Calculated properties

- AuPd$_{4}$NiSn$_{2}$ (Amm2, #38): SevenNet-0 (machine-learned potential) K$_{0}$ 140 GPa